Relaxed structures from a DFT study of Au on Al's site at the Al core of the 30° Shockley partial in AlSb (F-43m)

They can include metastable forms and reference structures, such as a clean host or a free molecule. Learned potentials proposed many of the starting structures, and made any amorphous part.

The defect in the dipole's cell (Al287AuSb288, charge -1, net moment 1 μB), relaxed in r2SCAN:
576
Lattice="23.3494 -21.4254 1.0394 22.1577 21.4254 -0.9375 0 0 17.4789" pbc="T T T"
Sb 13.61 10.239 -0.391
Al 16.151 11.126 -0.263
Al 31.294 11.15 -0.329
Sb 18.732 6.679 -0.207
Sb 26.311 6.671 -0.166
Al 21.261 7.561 -0.168
Al 28.823 7.565 -0.223
Sb 21.231 10.236 -0.189
Sb 28.79 10.235 -0.236
Al 23.756 11.123 -0.183
Sb 16.176 13.809 -0.242
Sb 23.756 13.799 -0.151
Al 18.713 14.7 -0.169
Al 26.276 14.692 -0.181
Sb 23.874 3.105 -0.076
Al 18.804 4.006 -0.132
Al 26.385 3.998 -0.095
Sb 18.773 17.38 -0.091
Sb 26.3 17.366 -0.102
Al 21.311 18.284 -0.055
Al 16.578 0.45 0.044
Sb 14.118 -0.489 0.106
Al 24.021 0.433 0.061
Al 14.145 -3.17 0.288
Al 29.261 -3.131 0.28
Sb 31.904 -7.573 0.437
Al 11.69 -6.863 0.493
Al 34.438 -6.635 0.548
Sb 11.712 -4.234 0.5
Sb 34.451 -3.939 0.456
Sb 9.138 -7.623 0.642
Al 6.649 -3.149 0.775
Al 37.004 -3.073 0.894
Sb 6.7 -0.458 0.957
Al 4.248 0.482 1.042
Sb 44.822 -0.456 1.129
Al 42.313 0.451 1.162
Sb 37.145 -0.404 1.294
Sb 4.606 3.141 1.314
Al 7.18 4.003 1.402
Sb 7.235 6.685 1.499
Al 37.55 4.071 1.582
Sb 37.61 6.734 1.636
Al 9.788 7.542 1.703
Sb 12.442 3.07 1.82
Sb 35.045 3.249 1.784
Al 32.583 7.625 1.803
Sb 32.568 10.284 1.83
Al 12.343 11.161 1.771
Sb 14.912 6.676 1.872
Sb 17.429 10.243 1.934
Sb 10.44 -0.672 2.008
Al 14.971 3.997 1.955
Al 30.152 4.006 2.029
Sb 22.532 6.67 2.026
Sb 30.091 6.683 1.953
Al 17.448 7.564 1.963
Al 25.052 7.557 2.02
Sb 25.016 10.231 2
Al 19.961 11.131 1.99
Al 27.533 11.121 1.958
Sb 19.974 13.81 2.019
Sb 27.525 13.791 1.987
Al 22.503 14.701 2.04
Sb 20.086 3.112 2.077
Sb 27.649 3.106 2.097
Al 22.606 3.997 2.099
Sb 22.551 17.378 2.122
Al 25.076 18.285 2.105
Sb 32.708 -0.464 2.2
Al 12.83 0.439 2.229
Al 27.803 0.433 2.243
Al 22.894 -17.394 2.335
Sb 17.766 -0.453 2.278
Sb 25.298 -0.462 2.259
Al 20.267 0.444 2.25
Sb 20.366 -18.299 2.356
Sb 22.978 -14.718 2.427
Al 25.509 -13.827 2.447
Sb 22.93 -4.018 2.386
Al 17.888 -3.126 2.399
Al 25.45 -3.133 2.401
Al 17.962 -13.809 2.486
Sb 17.973 -11.138 2.521
Sb 25.539 -11.149 2.482
Al 20.489 -10.251 2.477
Al 28.073 -10.266 2.537
Sb 20.47 -7.578 2.464
Sb 28.067 -7.588 2.511
Al 15.428 -6.709 2.536
Al 22.989 -6.691 2.453
Sb 15.389 -4.036 2.483
Sb 30.558 -4.021 2.506
Al 30.6 -6.697 2.597
Al 10.409 -3.285 2.62
Al 33.084 -3.087 2.569
Al 35.033 0.713 2.611
Sb 33.163 -11.186 2.696
Al 12.94 -10.297 2.658
Sb 12.932 -7.64 2.692
Sb 35.714 -7.568 2.759
Al 7.88 -6.749 2.845
Sb 7.889 -4.087 2.91
Al 38.26 -6.704 2.972
Al 8.17 0.444 3.033
Sb 38.316 -4.023 3.051
Al 40.877 -3.144 3.147
Sb 3.038 -0.456 3.214
Al 0.546 0.46 3.258
Sb 41.127 -0.472 3.357
Al 38.632 0.406 3.426
Sb 8.506 3.077 3.57
Sb 38.788 3.103 3.714
Al 36.364 7.614 3.844
Al 11.085 3.91 3.942
Sb 11.074 6.615 3.915
Al 33.865 4.178 3.995
Sb 33.828 6.818 3.992
Al 13.61 7.548 4.034
Sb 13.612 10.244 3.98
Al 31.311 11.144 4.038
Al 28.836 7.571 4.144
Sb 28.799 10.242 4.132
Al 16.151 11.134 4.108
Sb 16.173 13.819 4.131
Sb 16.266 3.11 4.179
Sb 31.425 3.107 4.201
Al 18.796 3.999 4.24
Sb 18.729 6.674 4.162
Sb 26.323 6.671 4.205
Al 21.257 7.561 4.2
Sb 21.232 10.238 4.176
Al 23.757 11.13 4.185
Sb 23.766 13.807 4.213
Al 18.713 14.7 4.208
Al 26.288 14.704 4.185
Sb 23.883 3.107 4.298
Al 26.394 3.996 4.278
Sb 18.77 17.378 4.295
Sb 26.338 17.382 4.258
Al 21.308 18.282 4.323
Sb 21.55 -0.452 4.442
Al 16.451 0.444 4.427
Al 24.057 0.437 4.442
Al 31.53 0.414 4.419
Sb 24.148 -18.289 4.512
Al 26.692 -17.388 4.541
Sb 13.943 -0.471 4.502
Sb 29.032 -0.461 4.469
Al 19.131 -17.398 4.567
Sb 26.774 -14.711 4.633
Al 21.726 -13.822 4.622
Sb 24.259 -7.58 4.648
Sb 19.154 -4.016 4.588
Sb 26.734 -4.024 4.609
Al 21.665 -3.124 4.563
Sb 19.207 -14.718 4.654
Al 29.318 -13.831 4.713
Sb 21.748 -11.145 4.659
Sb 29.357 -11.146 4.734
Al 16.718 -10.251 4.719
Al 24.272 -10.256 4.664
Sb 16.698 -7.582 4.713
Al 19.209 -6.688 4.651
Al 26.788 -6.698 4.682
Al 14.107 -3.143 4.653
Al 29.26 -3.126 4.66
Sb 14.213 -11.156 4.819
Sb 31.915 -7.563 4.804
Sb 34.48 -3.911 4.811
Al 31.899 -10.259 4.857
Al 11.644 -6.711 4.86
Al 34.449 -6.618 4.907
Sb 11.611 -4.031 4.868
Sb 9.137 -7.615 5.013
Al 6.706 -3.142 5.138
Al 37.066 -3.103 5.243
Sb 6.929 -0.46 5.248
Al 35.12 0.716 5.232
Al 4.413 0.456 5.351
Sb 44.816 -0.46 5.538
Al 42.322 0.454 5.592
Sb 37.444 -0.473 5.655
Sb 4.63 3.128 5.668
Al 7.198 3.989 5.752
Al 37.607 4.091 5.926
Sb 7.247 6.677 5.854
Sb 37.63 6.75 6.006
Sb 35.122 3.237 6.123
Al 9.796 7.54 6.067
Al 12.342 11.17 6.139
Sb 12.415 3.056 6.199
Sb 14.905 6.665 6.245
Al 32.589 7.626 6.212
Sb 32.569 10.287 6.215
Al 14.95 3.982 6.331
Sb 30.095 6.685 6.325
Al 17.442 7.556 6.33
Sb 17.431 10.234 6.298
Al 27.53 11.122 6.324
Sb 20.084 3.114 6.446
Al 30.165 4.008 6.373
Sb 22.53 6.673 6.393
Al 25.05 7.56 6.384
Sb 25.013 10.233 6.366
Al 19.964 11.124 6.358
Sb 19.984 13.801 6.385
Sb 27.52 13.792 6.359
Al 22.512 14.699 6.406
Sb 27.662 3.106 6.472
Al 22.604 3.999 6.466
Sb 22.572 17.376 6.484
Al 25.098 18.29 6.464
Sb 17.763 -0.452 6.607
Sb 32.999 -0.378 6.558
Al 20.263 0.445 6.598
Sb 20.378 -18.292 6.737
Al 22.904 -17.388 6.712
Sb 25.318 -0.455 6.658
Al 12.655 0.417 6.68
Al 27.832 0.436 6.662
Sb 22.985 -14.711 6.799
Al 25.514 -13.815 6.819
Sb 20.473 -7.569 6.84
Al 22.993 -6.684 6.827
Sb 15.374 -4.028 6.836
Sb 22.936 -4.011 6.763
Al 17.875 -3.123 6.758
Al 25.459 -3.127 6.778
Al 17.979 -13.795 6.856
Sb 17.98 -11.126 6.896
Sb 25.548 -11.137 6.851
Al 28.083 -10.251 6.908
Al 20.496 -10.241 6.85
Sb 28.086 -7.57 6.88
Al 15.423 -6.699 6.897
Sb 30.6 -3.987 6.871
Al 33.131 -3.037 6.925
Al 12.936 -10.28 7.005
Sb 12.923 -7.621 7.008
Al 30.622 -6.671 6.963
Sb 33.166 -11.185 7.065
Sb 35.71 -7.555 7.13
Al 10.387 -3.232 7.135
Al 7.872 -6.737 7.215
Sb 7.878 -4.082 7.306
Al 38.259 -6.701 7.353
Sb 38.311 -4.018 7.447
Al 40.869 -3.133 7.53
Sb 3.13 -0.452 7.523
Al 8.053 0.457 7.541
Sb 10.421 -0.641 7.586
Al 0.639 0.46 7.59
Sb 41.074 -0.455 7.778
Al 38.584 0.499 7.88
Sb 8.467 3.097 7.956
Sb 38.792 3.167 8.106
Al 36.37 7.625 8.212
Al 11.061 3.903 8.317
Sb 11.067 6.61 8.288
Sb 13.61 10.242 8.346
Al 33.894 4.043 8.356
Sb 33.867 6.722 8.36
Al 13.602 7.546 8.402
Al 31.289 11.169 8.397
Sb 16.273 3.107 8.547
Sb 18.73 6.681 8.532
Al 28.824 7.564 8.511
Sb 21.231 10.239 8.549
Sb 28.791 10.237 8.498
Al 16.155 11.116 8.472
Sb 16.187 13.795 8.489
Sb 31.415 3.14 8.576
Al 18.794 4.006 8.608
Al 26.387 3.999 8.641
Sb 26.311 6.672 8.571
Al 21.258 7.564 8.57
Al 23.755 11.129 8.555
Sb 23.76 13.805 8.588
Al 18.723 14.691 8.571
Al 26.279 14.703 8.557
Sb 26.316 17.378 8.636
Sb 23.876 3.107 8.664
Sb 18.794 17.368 8.651
Al 21.333 18.28 8.686
Sb 14.056 -0.467 8.836
Sb 21.512 -0.449 8.814
Sb 29.204 -0.438 8.835
Al 16.526 0.442 8.79
Al 24.027 0.436 8.814
Al 31.741 0.493 8.77
Sb 24.173 -18.288 8.877
Al 19.153 -17.383 8.948
Al 26.713 -17.39 8.9
Al 21.651 -3.12 8.931
Sb 19.218 -14.706 9.028
Sb 26.785 -14.711 8.996
Al 21.737 -13.813 8.994
Sb 21.76 -11.136 9.029
Al 24.284 -10.246 9.034
Sb 24.275 -7.569 9.016
Al 19.197 -6.681 9.021
Sb 19.136 -4.008 8.956
Sb 26.764 -4.004 8.977
Al 14.111 -3.143 9.023
Al 29.3 -3.112 9.03
Al 29.33 -13.838 9.074
Sb 29.362 -11.15 9.101
Al 16.71 -10.244 9.089
Sb 16.682 -7.573 9.083
Al 26.805 -6.681 9.051
Sb 14.195 -11.132 9.186
Al 31.901 -10.257 9.225
Sb 31.915 -7.559 9.176
Al 11.68 -6.812 9.234
Sb 11.674 -4.184 9.243
Sb 34.465 -3.901 9.193
Al 34.446 -6.611 9.283
Sb 9.135 -7.606 9.376
Al 6.668 -3.122 9.517
Al 37.036 -3.082 9.63
Sb 6.755 -0.437 9.703
Al 4.29 0.471 9.771
Sb 44.919 -0.465 9.875
Al 42.435 0.453 9.915
Sb 37.266 -0.41 10.023
Sb 4.609 3.137 10.05
Al 7.181 3.998 10.135
Sb 7.238 6.682 10.235
Al 37.611 4.112 10.338
Sb 37.635 6.767 10.38
Al 9.79 7.537 10.439
Al 32.573 7.657 10.519
Al 12.34 11.163 10.507
Sb 12.43 3.058 10.564
Sb 35.11 3.29 10.586
Sb 14.908 6.672 10.611
Sb 32.561 10.31 10.554
Al 14.954 3.991 10.693
Sb 30.093 6.689 10.686
Al 17.443 7.561 10.703
Sb 17.428 10.24 10.675
Sb 25.013 10.233 10.737
Al 19.961 11.127 10.731
Al 27.53 11.123 10.692
Sb 27.522 13.792 10.725
Sb 20.078 3.113 10.814
Sb 27.653 3.107 10.829
Al 22.598 3.999 10.834
Al 30.151 4.012 10.768
Sb 22.527 6.672 10.763
Al 25.047 7.56 10.755
Sb 19.977 13.805 10.763
Al 22.506 14.699 10.782
Al 25.088 18.286 10.847
Sb 10.369 -0.649 10.89
Sb 22.561 17.376 10.868
Sb 25.346 -0.451 10.993
Sb 17.732 -0.448 11.023
Al 12.752 0.417 10.993
Al 20.238 0.444 10.988
Al 27.869 0.438 10.988
Sb 20.404 -18.294 11.107
Al 22.924 -17.388 11.079
Sb 22.941 -4.008 11.122
Al 17.869 -3.119 11.139
Al 25.464 -3.123 11.139
Sb 32.925 -0.388 11.093
Sb 22.995 -14.711 11.168
Al 17.987 -13.788 11.229
Al 25.524 -13.819 11.185
Sb 25.552 -11.14 11.22
Al 20.501 -10.238 11.215
Sb 20.478 -7.566 11.2
Al 22.998 -6.681 11.191
Sb 15.366 -4.018 11.218
Sb 17.984 -11.121 11.26
Al 28.086 -10.253 11.274
Sb 28.086 -7.571 11.25
Al 15.417 -6.69 11.276
Al 30.621 -6.672 11.338
Sb 30.603 -3.986 11.254
Al 33.144 -3.061 11.347
Sb 33.164 -11.19 11.434
Al 12.935 -10.271 11.397
Sb 12.919 -7.612 11.432
Al 10.393 -3.227 11.398
Sb 35.71 -7.565 11.497
Al 35.31 0.78 11.473
Al 7.874 -6.739 11.582
Al 38.268 -6.733 11.7
Sb 7.887 -4.082 11.657
Sb 38.334 -4.062 11.773
Al 40.892 -3.162 11.885
Al 8.174 0.438 11.86
Sb 3.081 -0.456 11.962
Al 0.589 0.455 12.019
Sb 41.224 -0.497 12.08
Al 38.759 0.407 12.113
Sb 8.484 3.086 12.32
Sb 38.813 3.098 12.465
Al 36.367 7.632 12.582
Al 11.065 3.901 12.677
Al 33.803 4.268 12.703
Sb 11.071 6.608 12.657
Sb 33.814 6.89 12.71
Sb 13.609 10.24 12.717
Al 13.605 7.544 12.771
Al 16.148 11.128 12.849
Al 31.307 11.149 12.772
Sb 16.257 3.105 12.918
Sb 31.403 3.13 12.947
Sb 18.724 6.672 12.903
Sb 26.319 6.674 12.937
Al 21.253 7.559 12.941
Al 28.83 7.576 12.876
Sb 21.229 10.235 12.919
Sb 28.796 10.246 12.867
Al 23.755 11.126 12.925
Sb 16.169 13.813 12.874
Al 26.286 14.7 12.926
Sb 23.877 3.109 13.027
Al 18.788 3.996 12.98
Al 26.386 4 13.007
Sb 23.764 13.803 12.957
Al 18.71 14.692 12.95
Sb 18.768 17.369 13.042
Sb 26.333 17.377 13.007
Al 21.306 18.278 13.065
Sb 21.546 -0.452 13.161
Sb 29.105 -0.441 13.219
Al 16.421 0.438 13.187
Al 24.051 0.438 13.154
Sb 24.16 -18.291 13.261
Al 19.152 -17.396 13.313
Al 26.7 -17.39 13.281
Sb 19.153 -4.014 13.319
Sb 26.749 -4.013 13.344
Al 21.664 -3.123 13.295
Sb 13.901 -0.469 13.278
Al 31.626 0.45 13.279
Sb 19.217 -14.716 13.396
Sb 26.777 -14.713 13.374
Al 21.735 -13.819 13.361
Al 29.319 -13.833 13.448
Sb 21.754 -11.142 13.397
Al 24.278 -10.252 13.401
Sb 16.699 -7.574 13.444
Sb 24.266 -7.575 13.384
Al 19.211 -6.685 13.386
Al 26.796 -6.69 13.42
Al 14.096 -3.138 13.405
Al 29.278 -3.113 13.404
Sb 29.354 -11.15 13.473
Al 16.721 -10.241 13.455
Sb 31.907 -7.574 13.546
Sb 14.215 -11.141 13.55
Al 31.895 -10.267 13.595
Al 11.638 -6.704 13.617
Sb 11.599 -4.025 13.633
Sb 34.458 -3.945 13.588
Sb 9.133 -7.613 13.748
Al 34.438 -6.64 13.655
Al 6.7 -3.151 13.882
Al 37.045 -3.187 13.948
Sb 6.9 -0.469 14.039
Au 35.08 0.733 13.995
Al 4.397 0.456 14.133
Sb 37.375 -0.544 14.167
Sb 44.816 -0.464 14.285
Al 42.318 0.445 14.347
Sb 4.625 3.13 14.417
Al 7.188 4.004 14.491
Al 37.539 4.072 14.642
Sb 7.24 6.685 14.599
Sb 37.619 6.737 14.736
Sb 35.019 3.297 14.785
Al 9.792 7.539 14.805
Sb 12.396 3.04 14.949
Al 32.574 7.644 14.949
Al 12.341 11.159 14.879
Sb 14.897 6.655 14.985
Sb 17.425 10.231 15.043
Sb 32.563 10.299 14.953
Al 14.942 3.969 15.069
Al 30.134 4.027 15.113
Sb 22.531 6.671 15.132
Sb 30.082 6.699 15.061
Al 17.436 7.55 15.073
Al 25.051 7.557 15.123
Sb 25.013 10.229 15.107
Al 19.959 11.119 15.101
Al 27.53 11.116 15.065
Sb 19.978 13.797 15.129
Sb 27.517 13.785 15.1
Al 22.506 14.694 15.149
Sb 20.087 3.113 15.181
Sb 27.639 3.109 15.202
Al 22.606 3.998 15.203
Sb 22.56 17.371 15.23
Al 25.084 18.284 15.207
Sb 17.78 -0.457 15.336
Al 20.276 0.444 15.326
Sb 25.285 -0.462 15.368
Sb 33.034 -0.4 15.434
Al 27.784 0.435 15.358
Sb 20.378 -18.301 15.486
Al 22.903 -17.393 15.457
Sb 22.981 -14.716 15.541
Sb 22.931 -4.017 15.494
Al 17.886 -3.128 15.497
Al 25.452 -3.132 15.508
Al 12.661 0.413 15.507
Al 17.968 -13.801 15.59
Al 25.51 -13.821 15.558
Sb 17.977 -11.131 15.63
Sb 25.541 -11.145 15.591
Al 28.075 -10.262 15.647
Al 20.493 -10.247 15.586
Sb 20.471 -7.575 15.574
Sb 28.073 -7.584 15.62
Al 15.431 -6.708 15.636
Al 22.991 -6.69 15.562
Sb 15.386 -4.037 15.569
Sb 30.58 -4.013 15.615
Al 12.938 -10.292 15.744
Sb 12.933 -7.638 15.744
Al 30.606 -6.69 15.705
Al 33.099 -3.045 15.702
Sb 33.163 -11.189 15.805
Sb 35.705 -7.572 15.873
Al 10.381 -3.279 15.919
Al 7.872 -6.76 15.957
Al 38.248 -6.704 16.093
Sb 7.866 -4.102 16.052
Sb 38.288 -4.019 16.189
Al 40.842 -3.134 16.261
Sb 3.091 -0.456 16.284
Al 7.993 0.476 16.315
Al 0.602 0.457 16.351
Sb 10.37 -0.664 16.53
Sb 40.935 -0.445 16.471
Al 38.385 0.478 16.544
Sb 8.459 3.109 16.698
Sb 38.727 3.138 16.819
Al 36.355 7.605 16.945
Sb 11.063 6.617 17.029
Al 11.056 3.915 17.06
Al 33.833 4.05 17.056
Sb 33.842 6.726 17.091
Al 13.603 7.544 17.143
Sb 16.28 3.109 17.285
Sb 31.364 3.124 17.301
Al 31.553 0.453 17.443
Sb 21.514 -0.455 17.545
Sb 29.058 -0.464 17.547
Sb 24.164 -18.292 17.625
Al 26.704 -17.389 17.644
Al 19.101 -17.405 17.674
Sb 26.777 -14.713 17.739
Al 21.716 -13.829 17.732
Sb 19.144 -4.018 17.693
Sb 26.734 -4.025 17.714
Al 21.655 -3.126 17.667
Sb 19.194 -14.725 17.763
Al 29.321 -13.839 17.818
Sb 21.745 -11.151 17.768
Sb 29.354 -11.154 17.843
Al 16.707 -10.258 17.826
Al 24.27 -10.26 17.773
Sb 16.687 -7.587 17.819
Sb 24.259 -7.584 17.755
Al 19.201 -6.691 17.758
Al 26.786 -6.7 17.789
Sb 14.194 -11.153 17.923
Al 31.894 -10.266 17.965
